| formula | space group | theory | V/N [Å³/atom] |
|---|---|---|---|
| BaSiB$_{2}$O$_{6}$ | Cc, No. 9 | r2SCAN meta-GGA | 10.5 |
| BaUO$_{4}$ (barium uranate) | P2$_{1}$/c, No. 14 | r2SCAN meta-GGA | 16.6 |